First-principles data

HSE06 gives Zn on Al's site next to Zn on Al's site in α-Al2O3 (R-3c) (charge +1, spin 3/2, about C1 symmetry) (remark: the ground state is unsure) a net spin on all the Al atoms of -0.04 electrons, a net spin on all the O atoms of 2.76 electrons and a net spin on all the Zn atoms of 0.28 electrons.